Computed values

DFT (r2SCAN) predicts that a Zn atom (bonded to 4 O; 3.69 Å from the defect) (the higher in coupling of 2 such) at an O vacancy holding one H (charge -1; as H on metal; the missing O was bonded to 2 In and 2 Zn; nearest metals Zn at 1.8 Å, Zn at 2.0 Å, In at 2.3 Å, In at 2.7 Å and Zn at 3.4 Å) in indium zinc oxide (amorphous, 1 In per 5 Zn) (remark: such values missed their lab check; a learned potential made the glass; it may ionize in a larger cell; metals trap two of the electrons, and in HSE06 such forms are almost never as stable as charge +1) has a ⁶⁷Zn quadrupole coupling constant (C_Q) of 24.4 MHz and a ηQ of 0.10.
HSE06 on r2SCAN geometries predicts that a Zn atom (bonded to 4 O; 3.98 Å from the defect) at an O vacancy (charge 0; the missing O was bonded to 4 Zn; nearest metals Zn at 1.3 Å, Zn at 1.7 Å, Zn at 1.8 Å, Zn at 2.9 Å and Zn at 3.5 Å) in gallium zinc oxide (amorphous, 1 Ga per 5 Zn) (remark: such values missed their lab check; a learned potential made the glass) has a ⁶⁷Zn quadrupole coupling constant (C_Q) of 31.5 MHz.
HSE06 on r2SCAN geometries gives a Zn atom (bonded to 4 O; to 5 O without the defect; 2.39 Å from the defect) at an O vacancy (charge 0; the missing O was bonded to 2 Ga and 1 Zn; nearest metals Ga at 1.0 Å, Ga at 2.0 Å, Zn at 2.4 Å, Zn at 3.1 Å and Zn at 3.6 Å) in In-Ga-Zn oxide (amorphous, 1:3:6 metal atomic ratio) (remark: such values missed their lab check; a learned potential made the glass) a ⁶⁷Zn quadrupole coupling constant (C_Q) of -17.9 MHz.
r2SCAN with semicore states predicts that a Zn atom (bonded to 4 O at 1.89 to 2.08 Å) in indium zinc oxide (amorphous, 1 In per 1 Zn) (pristine, quenched model 5) (remark: such values missed their lab check; a learned potential made the glass) has a ⁶⁷Zn quadrupole coupling constant (C_Q) of -28.3 MHz.
LAK on r2SCAN geometries gives a Zn atom (bonded to 5 O at 1.94 to 2.23 Å) in gallium zinc oxide (amorphous, 1 Ga per 2 Zn) (pristine, quenched model 4) (remark: such values missed their lab check; a learned potential made the glass) a ⁶⁷Zn quadrupole coupling constant (C_Q) of 28.8 MHz.
DFT (r2SCAN) predicts that a Zn atom (bonded to 4 O; 3.57 Å from the defect) at an O vacancy holding two H (charge +2; as one H on metal and a hydroxyl; the missing O was bonded to 3 Ga; nearest metals Ga at 1.8 Å, Ga at 2.0 Å, Ga at 2.2 Å, Ga at 3.1 Å and Zn at 3.6 Å) in amorphous Ga-Zn oxide (Ga:Zn = 5:1) (remark: such values missed their lab check; a learned potential made the glass) has a ⁶⁷Zn quadrupole coupling constant (C_Q) of -25.4 MHz and a ηQ of 0.40.
DFT (r2SCAN) gives a Zn atom (neighbours O at 1.94, 1.97 and 1.98 Å; H at 1.66 Å; nearest metal Zn at 2.86 Å; 1.66 Å from the defect) at an O vacancy holding one H (charge -1; as H on metal; the missing O was bonded to 2 In and 2 Zn; nearest metals Zn at 1.9 Å, In at 2.1 Å, Zn at 2.4 Å, In at 2.5 Å and Zn at 2.9 Å) in amorphous In-Zn oxide (In:Zn = 1:2) (remark: such values missed their lab check; a learned potential made the glass; it may ionize in a larger cell; metals trap two of the electrons, and in HSE06 such forms are almost never as stable as charge +1; includes a lasting rearrangement of the glass) a ⁶⁷Zn quadrupole coupling constant (C_Q) of -12.2 MHz and a ηQ of 0.69.
r2SCAN with semicore states gives a Zn atom (bonded to 4 O at 1.94 to 2.05 Å) (the lower in coupling of 2 such) in indium zinc oxide (amorphous, 1 In per 3 Zn) (pristine, quenched model 5) (remark: such values missed their lab check; a learned potential made the glass) a ⁶⁷Zn quadrupole coupling constant (C_Q) of 14.3 MHz.
LAK on r2SCAN geometries predicts that a Zn atom (bonded to 4 O at 1.94 to 2.06 Å) in indium zinc oxide (amorphous, 5 In per 1 Zn) (pristine, quenched model 6) (remark: such values missed their lab check; a learned potential made the glass) has a ⁶⁷Zn quadrupole coupling constant (C_Q) of 11.9 MHz.
LAK on r2SCAN geometries gives a Zn atom (bonded to 4 O at 1.87 to 2.28 Å) in amorphous Ga-Zn oxide (Ga:Zn = 1:1) (defect-free, quenched sample 4) (remark: such values missed their lab check; a learned potential made the glass) a ⁶⁷Zn quadrupole coupling constant (C_Q) of 37.7 MHz.
LAK on r2SCAN geometries gives a Zn atom (bonded to 4 O at 1.92 to 2.32 Å) in In-Ga-Zn oxide (amorphous, 2:1:3 metal atomic ratio) (pristine, quenched model 6) (remark: such values missed their lab check; a learned potential made the glass) a ⁶⁷Zn quadrupole coupling constant (C_Q) of 34.3 MHz.
HSE06 on r2SCAN geometries gives a Zn atom (bonded to 3 O; 3.15 Å from the defect) at an O vacancy with one H 2.7 Å away (charge -1; as H on metal; the missing O was bonded to 1 In, 1 Ga and 1 Zn; the metals nearest to the vacant site are Ga at 1.6 Å, Zn at 1.7 Å, In at 2.3 Å, Zn at 3.2 Å and Zn at 3.7 Å) in In-Ga-Zn oxide (amorphous, 5:1:6 metal atomic ratio) (remark: such values missed their lab check; a learned potential made the glass; it may ionize in a larger cell; metals trap two of the electrons, and in HSE06 such forms are almost never as stable as charge +1) a ⁶⁷Zn quadrupole coupling constant (C_Q) of 52.1 MHz.
DFT (r2SCAN) predicts that a Zn atom (bonded to 5 O; to 6 O without the defect; 3.55 Å from the defect) at interstitial H (charge +1; as a hydroxyl; nearest metals Ga at 2.4 Å, Ga at 2.5 Å, Zn at 2.5 Å, Ga at 2.6 Å and Ga at 3.4 Å) in gallium zinc oxide (amorphous, 2 Ga per 1 Zn) (remark: such values missed their lab check; a learned potential made the glass; includes a lasting rearrangement of the glass) has a ⁶⁷Zn quadrupole coupling constant (C_Q) of -20.7 MHz and a ηQ of 0.72.
LAK on r2SCAN geometries gives a Zn atom (bonded to 4 O; 3.82 Å from the defect) at an O vacancy with one H 2.4 Å away (charge -1; as H on metal; the missing O was bonded to 1 In, 1 Ga and 2 Zn; the metals nearest to the vacant site are Zn at 1.5 Å, Zn at 1.6 Å, In at 2.0 Å, Ga at 3.0 Å and Ga at 3.6 Å) in In-Ga-Zn oxide (amorphous, 1:1:2 metal atomic ratio) (remark: such values missed their lab check; a learned potential made the glass; it may ionize in a larger cell; metals trap two of the electrons, and in HSE06 such forms are almost never as stable as charge +1; includes a lasting rearrangement of the glass) a ⁶⁷Zn quadrupole coupling constant (C_Q) of -19.7 MHz.